Task: estimate the r2SCAN result for an O vacancy near the a-Al₂O₃/ZnO(112̄0) interface (3.8 Å deep in ZnO, measured from interface 1, 4-fold coordinated by Zn) (remark: one site in one model; the same calculation in HSE06 missed its lab check).
Answer: transition level above valence band of ZnO (+2/0) 0.73 eV